Calculated properties

Within r2SCAN, the F<sub>O</sub>–Zn<sub>Sn</sub> pair in rutile SnO<sub>2</sub> (charge -1, atom: Zn with 5 O at 1.99 to 2.11 Å and 1 F at 2.37 Å, part of the defect) is found to have a Zn Bader charge q (ground state) of 1.42 e.

Within HSE06, a vacancy of Si in β-Si3N4 (P63/m) (charge 0, spin 1, about Cs symmetry, nucleus: N with 3 Si at 1.77 Å, 3.14 Å from the atom with the most spin) is found to have a ¹⁴N HFC principal value A<sub>ii</sub> (lowest in magnitude) of 0.52 MHz, an intermediate-magnitude principal value of the ¹⁴N hyperfine tensor of 0.83 MHz, a ¹⁴N hyperfine A-tensor eigenvalue with the largest absolute value of 3.31 MHz and a core contribution to A<sub>iso</sub>(¹⁴N) of -0.87 MHz.

Within ωB97M-V//ωB97X-D3(BJ), gaseous MnS2 (name: manganese disulfide) (remark: spin-contaminated) is found to have a contribution of sulfur 3p atomic orbitals to the molecular orbital that loses an electron on vertical ionization of 95 % and a r<sub>rms</sub> (ionized orbital, vertical ionization) of 2.4 Å.

the polar dissociation of gaseous RuH<sub>2</sub>(PF<sub>3</sub>)<sub>3</sub> under electron impact (positive ion: rearranged RuH<sub>2</sub>(PF<sub>3</sub>)<sub>2</sub>⁺, negative ion: PF<sub>3</sub>⁻) was studied in ωB97M-V//ωB97X-D3(BJ) (remark: not checked against measurements), where its thermodynamic threshold (T = 0 K) equals 10.26 eV.

Within r²SCAN+rVV10, one Mo adatom on Mo(110) with substitutional Mg at x = 0.25 in the first atomic layer (remark: the added element's arrangement is assumed) is found to have an energy change for site exchange with a surface atom of -1.790 eV.

Within r²SCAN+rVV10, polar orthorhombic (Pca2_1) ZrO<sub>2</sub>, Sn on 3.12% of cation sites, uncompensated O vacancies on 1.56% of O sites (σ = 0, single SQS configuration, Zr<sub>31</sub>SnO<sub>63</sub>) is found to have a volume per cation site of 33.97 Å³ and an average anion off-centring along the polar direction, relative to the fluorite sites of 0.281 Å.

gaseous RuI2(CO) (name: carbonyldiiodoruthenium) was studied in PBE0-D3(BJ)//ωB97X-D3(BJ) (remark: not checked against measurements; a ground state's spin is unsure), where its IP_ad equals 8.60 eV.

Within HSE06, an O atom (bonded to 1 Si at 1.64 Å and 2 Hf at 2.08 to 2.35 Å; at the interface) in a stack of interface model of monoclinic HfO<sub>2</sub>(001) on a-SiO<sub>2</sub> (remark: one small model of the interface) is found to have an IAO-derived net atomic charge q(O) in the ground state of -0.86 e.

Within PBEsol, the Σ9 (114)[1-10] symmetric tilt grain boundary in fluorite NiSi2 (remark: not checked against measurements; a lower structure may exist; may depend on the cell's size) is found to have a work of separation, W<sub>sep</sub> of 2.66 J m⁻².

the dissociation of MoCl(CO)<sub>2</sub>⁺ into MoCl(CO)⁺ and CO in the gas phase was studied in ωB97M-V//ωB97X-D3(BJ) (remark: not checked against measurements; a ground state's spin is unsure), where its E<sub>diss</sub> at 0 K equals 1.29 eV.

Within RPBE-D3//r²SCAN+rVV10, benzene adsorbed on Si(100)-(2×1), with one Cl on each dimer atom (associative (non-dissociative) adsorption at 0.85 nm⁻²) (remark: not checked against measurements) is found to have an adsorption energy (negative if bound) of -0.27 eV.

neutral loss of CO on electron ionization of gaseous Ru(CO)<sub>2</sub>(N<sub>2</sub>) (products: Ru(CO)(N<sub>2</sub>)⁺ + CO + 2 e⁻) was studied in ωB97M-V//ωB97X-D3(BJ) (remark: not checked against measurements; unsure, as CCSD(T) disagrees), where its thermodynamic threshold (T = 0 K) equals 8.79 eV.

The etch step (*Ge)3GeCl + HF(g) → (*Ge)3GeF + HCl(g) (HF replacing Cl) on Ge(111), with one Cl on each top Ge atom (1.25 nm² cell) was studied in HSE06-D3(BJ)//r²SCAN+rVV10 with a CCSD(T) cluster correction (remark: r2SCAN+rVV10 missed its lab check on barriers), where its activation energy from the adsorbed state equals 1.51 eV, its barrier height relative to the separated reactants equals 1.40 eV and its E(TS) − E(adsorbed products) equals 1.19 eV.

A B<sub>i</sub> center in α-AlF<sub>3</sub> (#167) was studied in DD-RSH-CAM (remark: a lower state may be missing; the host's gap may be too wide; this method missed its lab check), where its trap level E<sub>t</sub> − E<sub>v</sub> (3+/+) equals 8.64 eV, its trap depth E<sub>c</sub> − E<sub>t</sub> (3+/+) equals 6.88 eV, its trap level E<sub>t</sub> − E<sub>v</sub> (+/0) equals 9.60 eV, its donor ionization energy (+/0) equals 5.92 eV, its acceptor ionization energy (0/-) equals 11.54 eV and its trap depth E<sub>c</sub> − E<sub>t</sub> (0/-) equals 3.98 eV.

Within PBEsol, Bi at the Cu(111)/TiN(111) coincidence interface with Ti-terminated TiN (one solute per 0.66 nm² of interface, lattice-matched at 4:3 surface cells with a 30° twist, mismatch strain of -2.4% and -2.4% taken up by TiN) (remark: not checked against measurements; an idealized interface, with no sites tried inside the TiN) is found to have a segregation energy at the most stable site, relative to a substitutional site in bulk Cu (negative = favorable segregation) of -0.43 eV.

Within PBEsol on HSE06 geometries, an As<sub>O</sub> center in baddeleyite-type HfO<sub>2</sub> (charge +2, spin 1/2, on the O site with 3 Hf at a mean 2.08 Å, about C1 symmetry, nucleus: Hf with 6 O at 2.04 to 2.19 Å and 1 As at 2.56 Å, 2.56 Å from the atom with the most spin) (remark: this charge is never the stable one; the isotropic part lacks core polarization) is found to have an isotropic component of the ¹⁷⁷Hf hyperfine tensor of 14.9 MHz and a dipolar ¹⁷⁷Hf hyperfine coupling constant T (A∥ = a<sub>iso</sub> + 2T) of 4.95 MHz.

tantalum-doped SnO<sub>2</sub> (P42/mnm) with [Ta_Sn] = 5.7×10²⁰ cm⁻³ (2.08% of that sublattice) (neutral dopants arranged periodically, fixed undoped r2SCAN cell, without spin-orbit interaction) was studied in r2SCAN (remark: not checked against measurements), where its Ω<sub>cell</sub> × rms electron–dopant matrix element M<sub>kk</sub>′ for k and k′ 0.57 Å⁻¹ apart at 1.07 eV from the band edge equals 47 eV Å³.

tetragonal HfO<sub>2</sub>:Lu,Nb (P42/nmc, 6.25% Lu and 6.25% Nb relative to all cations) (σ = 0, single SQS configuration, Hf<sub>28</sub>Lu<sub>2</sub>Nb<sub>2</sub>O<sub>64</sub>) was studied in r²SCAN+rVV10, where its effective coordination number of Lu equals 7.4, its mean bond length at Lu sites equals 2.271 Å, its effective coordination number of Hf equals 6.6, its mean bond length at Hf sites equals 2.134 Å, its effective coordination number of Nb equals 4.5 and its mean bond length at Nb sites equals 1.929 Å.

Within r2SCAN, an Cu atom dissolved interstitially in amorphous TiN (seeded in the largest open-volume sites and relaxed, site-averaged) (remark: a learned potential made the glass) is found to have a net atomic charge of Cu from Bader analysis, saddle point of the easiest hop of 0.39 e, a volume assigned to copper by Bader partitioning at the transition state of the lowest-activation-energy hop of 11.8 Å³, a m_Cu at the transition state (TS) of the lowest-barrier hop of 0.0 μB and a shortest interatomic distance to Cu at the saddle point of the minimum-barrier jump of 1.91 Å.

Within r²SCAN + T-matrix and Boltzmann transport, a F<sub>Sb</sub> center in GaSb (q = 0, F displaced into an interstitial–vacancy-like geometry, n<sub>def</sub> = 1 × 10²⁰ cm⁻³) (remark: this method missed its lab check) is found to have a lattice thermal conductivity suppression (1 − κ<sub>L</sub>/κ<sub>L</sub>,0) at 300 K of 65 % and an excess thermal resistivity at 300 K of 52 m K/kW.

Within r2SCAN, a Ge<sub>Nb</sub> center in ferroelectric LiNbO<sub>3</sub> (#161) is found to have a QTAIM charge of the Ge atom with the defect in the +3 charge state of 2.53 e and a QTAIM charge of the Ge atom with the defect in the -1 charge state of 2.55 e.

Within binary-encounter-Bethe (BEB) theory on Hartree-Fock orbitals with an ωB97M-V threshold, gaseous MoCl2(CO)3 (name: tricarbonyldichloromolybdenum) (remark: not checked against measurements; Hartree-Fock's electronic state may differ from DFT's; a ground state's spin is unsure) is found to have a total electron-impact ionization cross section at 70 eV of 17.5 Å², a total electron-impact ionization cross section at 100 eV of 17.5 Å², a total electron-impact ionization cross section at 200 eV of 14.4 Å², a total electron-impact ionization cross section at 500 eV of 8.76 Å² and a total electron-impact ionization cross section at 1000 eV of 5.38 Å².

Within r2SCAN, the L12 Al3Sc(111) / about 10 Å of melt-quenched TaN / L12 Al3Sc(111) junction (lowest-energy of 3 small structures, listed bottom→top, close-packed directions aligned, lower and upper leads twinned) (remark: a learned potential made the glass; the film has reacted with the leads) is found to have a net Bader charge of the lower Al<sub>3</sub>Sc layer normalised by area of 6.8 e/nm², an electrons lost per unit area by the TaN (Bader analysis, negative if gained) of -18.6 e/nm² and a net Bader charge per unit area on the top Al<sub>3</sub>Sc of 11.8 e/nm².

An O atom (bonded to 3 Ga; 3.83 Å from the defect) at an O vacancy (charge +2; the missing O was bonded to 3 Ga; nearest metals Ga at 2.0 Å, Ga at 2.2 Å, Ga at 2.3 Å, Ga at 3.2 Å and Ga at 3.9 Å) in amorphous In-Ga-O with In:Ga = 1:5 was studied in r2SCAN (remark: not checked against measurements; a learned potential made the glass; without the cell's charged background, about 0.2 eV higher per unit of positive charge; with the core hole its sign may differ), where its ΔE<sub>B</sub>(O 1s, initial state) with respect to the pristine-film O average equals 0.81 eV and its defect-induced initial-state shift in the O 1s binding energy of the same atom equals -0.19 eV.